r²SCAN gives V3RhAu (I4mm) a principal EFG component Vzz at the Au site of -15.7 ×10²¹ V/m², a quadrupole asymmetry parameter for gold of 0.01, a magnitude of the Au quadrupole coupling constant of 208 MHz and an Au NQR frequency ν_NQR (highest line) of 104 MHz.

r²SCAN predicts that Zr2VAu (P4/mmm) has a principal EFG component Vzz at the Au site of -25.2 ×10²¹ V/m², a quadrupole asymmetry parameter for gold of 0.00, a magnitude of the Au quadrupole coupling constant of 333 MHz and an Au NQR frequency ν_NQR (highest line) of 166 MHz.